Crystal  Symmetry  Method  Mean bond length at the Pt site for 12-fold coordination [Å]
MnFePdNi2Pt3  Amm2  DFT-PBE  2.694